Computed values

Crystal	Space group	Case	Method	Remark	Result
SnF4 (001)	-	reaction SnBr* + F* + HBr(g) → SnBr2* + HF(g) at a top Sn atom (originally bonded to 6 F), lateral cell area of 1.65 nm²	ωB97M-V//r2SCAN+rVV10	not checked against measurements; a state may be metastable	energy of reaction for ligand uptake 0.65 eV
dissociation of adsorbed Al(CH3)2Cl into adsorbed Al(CH3)2 and Cl on CH3-precovered Al/Ni-terminated NiAl(110) (7.5 CH3/nm²)	-	simulation cell of 0.94 nm² in the surface plane	harmonic transition-state theory on RPBE//rev-vdW-DF2	the layer has a lower arrangement that the search missed; the barrier may be far too high, as the path may not begin at the reactant's lowest pose; the layer rearranges into a higher form than its reference, and a lower one may exist; any barrier to entering the layer is left out	log10(sr) at 300 °C, with sr the reactive sticking coefficient without blocking by the layer -24.3
amorphous In-Ga-O with In:Ga = 1:1	-	Ga atom (bonded to 5 O; 3.98 Å from the defect) at an O vacancy holding one H (charge -1; as H on metal; the missing O was bonded to 2 In and 2 Ga; nearest metals Ga at 1.9 Å, In at 2.1 Å, In at 2.2 Å, Ga at 2.3 Å and Ga at 3.6 Å)	LAK on r2SCAN geometries	such values missed their lab check; a learned potential made the glass; metals trap two of the electrons, and in HSE06 such forms are almost never as stable as charge +1	⁷¹Ga quadrupole coupling C_Q (eQV_zz/h) 21.6 MHz
3C-SiC	-	Au_Si, 3C polytype, charge +1, spin 1, about C1 symmetry, nucleus: C with 3 Si at 1.86 to 1.90 Å and 1 Au at 2.10 Å, 3.46 Å from the atom with the most spin	hybrid DFT (HSE06)	the ground state is unsure	¹³C hyperfine A-tensor eigenvalue closest to zero 1.82 MHz; principal ¹³C hyperfine coupling constant of intermediate magnitude -2.40 MHz; A(¹³C) principal value (largest in magnitude) 38.5 MHz; part of the ¹³C hyperfine constant a_iso due to core-electron spin polarization -16.5 MHz
Ge dangling bond with three Ge back-bonds in the near-interface region of Ge(001) covered by GeO2	-	1.5 Å into the Ge from interface 2, total charge 0, reaction: Ge-H + H′2 → Ge-H′ + HH′	r2SCAN+rVV10 + transition-state theory with a kT/h prefactor	one path at one site in one model; not checked against measurements	lg(kf/s⁻¹), ZPE-corrected, at 125 °C -10.1; lg(kf/s⁻¹), ZPE-corrected, at 400 °C -0.4; zero-point-corrected log10 of the reverse reaction rate in s⁻¹ at 125 °C -10.0; zero-point-corrected log10 of the reverse reaction rate in s⁻¹ at 400 °C -0.4
partially F-terminated AlN(0001) (three F to every four top Al atoms)	-	surface Al atom (bonded to 3 N and F; 1.8 Å below the adsorbate-free surface's top heavy atom; one of 2 alike) beside intact adsorbed PH3, areal coverage of 1.00 per square nanometer	HSE06 ΔSCF on r2SCAN+rVV10 geometries	its lab check passed, but had no case like this; the slab has an unscreened polarization field; the slab's own field lowers the top's lines by roughly 0.55 eV against the substrate's; its calibration, in a metal, may not carry over; a bond of the surface opens	Al 2p3/2 BE (vs. E_vac of the adsorbate-free surface, one-point calibration to experiment) 81.00 eV
a-In–Ga–Zn–O with cation ratio In:Ga:Zn = 2:1:3	-	O atom (neighbours Zn at 1.98 Å (which has 4 O), Ga at 2.00 Å (5 O), Zn at 2.05 Å (4 O), In at 2.28 Å (6 O)), non-defective cell, melt-quench realization 6	HSE06 ΔSCF on r2SCAN geometries	not checked against measurements; a learned potential made the glass	O 1s chemical shift in binding energy, referenced to the average of all O sites in the defect-free film 0.39 eV
polar Pca2₁ phase of Hf0.75Zr0.25O2 with 3.12 cat.% Ge	-	fully relaxed, single Hf23Zr8GeO64 SQS	HSE06 on r2SCAN+rVV10 geometries	not checked against measurements	calculated band gap Eg (counting any defect levels) 5.62 eV
the aqueous equilibrium [Ta(C2O4)(OH)4]⁻ ⇌ [TaO(C2O4)(OH)3]²⁻ + H⁺	-	ligand, in any protonation state: oxalate	PBE0-D3(BJ)/SMD//B3LYP-D4 with no outer waters and a literature proton hydration energy	the same calculation in ωB97M-V/SMD missed its lab check; the method's mean absolute error on like measurements is 4.1 log units	dissociation constant (pKa, 25 °C) 8.8
nonpolar o-phase (Pbcn) Hf0.5Zr0.5O2 (111) film with 5 layers of metal ions and vacuum on both sides	-	cations ordered in alternating Hf and Zr planes, 1 HF added to each face of the 48 Å² surface cell, Miller indices for a 4.9 × 5.7 × 5.2 Å cell	r2SCAN+rVV10	not checked against measurements; it may have no barrier to the lower form; sensitive to the arrangement of H; only metastable	interlayer spacing between cation layers 1 and 2 (numbered from the surface with the higher vacuum level) 3.037 Å; interlayer spacing between cation layers 2 and 3 (numbered from the surface with the higher vacuum level) 3.044 Å; interlayer spacing between cation layers 3 and 4 (numbered from the surface with the higher vacuum level) 3.042 Å; interlayer spacing between cation layers 4 and 5 (numbered from the surface with the higher vacuum level) 3.036 Å
amorphous In-Zn-O with In:Zn = 2:1	-	Zn atom (bonded to 4 O; 3.23 Å from the defect) at interstitial H (charge -1; as a hydroxyl; nearest metals In at 2.4 Å, In at 2.7 Å, In at 2.7 Å, In at 2.8 Å and Zn at 2.8 Å)	LAK on r2SCAN geometries	such values missed their lab check; a learned potential made the glass; the structure isn't a minimum in HSE06; it may ionize in a larger cell; metals trap two of the electrons, and in HSE06 such forms are almost never as stable as charge +1	⁶⁷Zn quadrupolar coupling constant C_Q 23.5 MHz
Cl at the Σ9 (114)[1-10] symmetric tilt grain boundary in fcc Ir	-	substituting for Ir, 0.8 solute atoms per nm²	r2SCAN + Landauer transport	this method missed its lab check on pure metals' clean boundaries; a lower structure may exist; may not be converged	impurity-induced excess boundary resistance (resistance × area) 0.024 fΩ m²; area-normalized resistance 0.574 fΩ m²; 1 − T̄ (T̄ = mean electron transmission probability) 54.0 %; Landauer–Büttiker conductance per unit area 0.9404 ×10¹⁵ S/m²
Si(SiH3)2F-H cluster (silicon model) with its Si-H bond oxidized by H2O2 and HCl in aqueous solution	-	nonconcerted oxidation, 3 additional explicit H₂O, 1 M preformed etchant complex	DLPNO-CCSD(T)/CBS//B3LYP-D4 plus ωB97M-V/SMD solvation	this method missed its lab check; in ωB97M-V/SMD it lies below a neighboring minimum, so is no barrier from that side	first transition-state free energy with respect to infinitely separated reactants (silicon–oxygen bond formation and hydrogen transfer, 25 °C) 71.7 kJ/mol
TiCl4 adsorbed on Al-terminated γ-TiAl(110) precovered with 17.5 Al per nm²	-	simulation cell of 1.37 nm² in the surface plane	rev-vdW-DF2	-	shortest interfacial Ti–Al bond, adsorbate Ti to surface Al 2.63 Å; shortest interfacial Cl–Al bond, adsorbate Cl to surface Al 2.36 Å; length of the longest Ti-Cl bond within the adsorbed species 2.50 Å
Mg3CdTe4 (magnesium cadmium telluride)	#215	Pt_Mg, chemically ordered alloy	DD-RSH-CAM	-	minimum stable charge state -2 e
monoclinic HfO2	#14	(C_O–Mg_Hf) defect complex, charge 0, spin 1, on the O site with 3 Hf at a mean 2.08 Å, about C1 symmetry, nucleus: Mg with 6 O at 1.99 to 2.31 Å and 1 C at 2.36 Å, part of the defect, 2.36 Å from the atom with the most spin	PBEsol on HSE06 geometries	the ground state is unsure; the isotropic part lacks core polarization	A_iso(²⁵Mg) 0.33 MHz; axial component b of the ²⁵Mg hyperfine tensor (A∥ = A_iso + 2b) -0.33 MHz
amorphous Al2O3 on β-Ga2O3(-201)	-	O atom (bonded to 3 Ga at 1.87 to 1.99 Å; 2.9 Å from the defect's centre; 3.1 Å into the β-Ga2O3 from the interface) at an O vacancy (charge +2; 3.1 Å into the β-Ga2O3 from the interface) in a stack	PBEsol ΔSCF on HSE06 geometries	atoms' shifts narrowly missed their lab check; one small model of the interface; the glass has partly ordered	XPS binding-energy shift of O 1s from the same atom's defect-free value 0.86 eV; initial-state term of ΔEB(O 1s) relative to the same atom in the defect-free model 0.91 eV; core-hole screening contribution to the O 1s shift with respect to the same atom in the absence of the defect -0.05 eV
the aqueous cleavage of the Si-Si bond of SiH2(SiH3)-SiH3 (a cluster model of silicon) by OH⁻	-	no further explicit waters, etchant at 1 mol/L, associative path	DLPNO-CCSD(T)/CBS//B3LYP-D4 plus ωB97M-V/SMD solvation	this method missed its lab check; with so few waters the barrier may be far off	Δ‡G at 25 °C (greatest increase from the reactants or any preceding local minimum) 31.6 kJ/mol; log10 of the Eyring rate constant per bond (s⁻¹) at 25 °C and 1 M etchant 7.3
homogeneous gas-phase protolytic reaction between MoCl5 and CH3CH2OH producing Mo(CH3CH2O)Cl4 and HCl	-	-	transition-state theory with Eckart tunneling on PBE0-D3(BJ)//ωB97X-D3(BJ)	the same calculation in ωB97M-V missed its lab check on rates	log10(k∞/cm³ molecule⁻¹ s⁻¹) at 100 °C -14.6; log10(k∞/cm³ molecule⁻¹ s⁻¹) at 200 °C -14.8; log10(k∞/cm³ molecule⁻¹ s⁻¹) at 300 °C -14.8; log10(k∞/cm³ molecule⁻¹ s⁻¹) at 400 °C -14.8
gaseous MoCl5(py)	-	name: pentachloro(pyridine)molybdenum	G0W0@ωB97X-D3(BJ)//ωB97X-D3(BJ)	not checked against measurements	vertical ionization energy from occupied level 7 (counted from the HOMO, degenerate levels as one) 11.3 eV; vertical ionization energy from occupied level 8 (counted from the HOMO, degenerate levels as one) 11.5 eV; vertical ionization energy from occupied level 9 (counted from the HOMO, degenerate levels as one) 12.3 eV; vertical ionization energy from occupied level 10 (counted from the HOMO, degenerate levels as one) 12.4 eV; vertical ionization energy from occupied level 11 (counted from the HOMO, degenerate levels as one) 12.6 eV; vertical ionization energy from occupied level 12 (counted from the HOMO, degenerate levels as one) 13.1 eV
the reaction TiCpCl3* → TiCpCl2* + Cl* on Si-terminated C54-TiSi2(111) precovered with 8.8 Cl per nm²	-	1.36 nm² cell	harmonic transition-state theory on RPBE//rev-vdW-DF2	the layer has a lower arrangement that the search missed; the surface itself rearranges; counts from the reactant's rearranged layer; the top may be too high, as its layer is in a higher form than the reactant's; the search may have missed a lower arrangement of the layer; may include a further rebuilding of the surface; no saddle, and the path may rise further; may be too fast, as any rise to the separated fragments isn't counted	log10(sr) at 300 °C, with sr the reactive sticking coefficient without blocking by the layer -35.9
intermediate in the aqueous cleavage of the Si-O bond of Si-OH at a corner of the cube Si8O12, whose other corners bear H (a cluster model of SiO2) by acid hydrolysis with H3O⁺	-	3 further explicit waters, etchant at 1 mol/L, associative path; at this point: adduct	ωB97M-V/SMD//B3LYP-D4	-	WBI(Si–O_leaving) 0.31; net atomic charge of the silicon centre from intrinsic atomic orbitals 1.92 e; IAO charge on the leaving O -0.70 e
bimolecular surface step from Al(N(CH3)2)2* + Ti(CH3)Cl3* to Al(N(CH3)2)2Cl* + Ti(CH3)Cl2* on Al3Ti(110) terminated by Al atoms	-	-	rev-vdW-DF2	this method missed its lab check	activation barrier with respect to the separately adsorbed reactants 0.59 eV
perovskite BaZrO3 with 2 N for O and 1 O vacancy in 8 formula units	-	lowest arrangement found, stress-free, space group Pm	DFT-PBEsol	not checked against measurements; its symmetry isn't settled	calculated band gap Eg 2.10 eV